Calculated properties

## CsCrWCl6 in Cm
HSE results
magnetization M: 0.0 μ_B/atom

## Na₂Ag₂F₉ in C2/m, No. 12
r²SCAN results
remark: the magnetic order is undecided
magnetization M: 0.0 μ_B/atom

## LuPtI in R-3m
r²SCAN+D4 results
magnetization M: 0.0 μ_B/atom

## Rb₃YCl₆ in R3̄c, No. 167
HSE results
magnetization M: 0.0 μ_B/atom

## Tl₂Te in R3̄m, No. 166
r²SCAN+rVV10 results
magnetization M: 0.0 μ_B/atom

## Ru₉Zn₇Sb₈ in Fm3̄m, No. 225
r²SCAN results
magnetization M: 0.0 μ_B/atom

## Cs₄CuCl₅ in P4̄m2, No. 115
r²SCAN+rVV10 results
magnetization M: 0.0 μ_B/atom

## NiMnF₄ in I4/mcm, No. 140
r²SCAN+U results
magnetization M: 0.5 μ_B/atom